Computed values

## Sr2Au2Al (C2/c)
r²SCAN results
formation energy from the elements: -0.7 eV atom⁻¹

## Y2Rh2Sn3 (C2/m)
r²SCAN results
formation energy from the elements: -0.8 eV atom⁻¹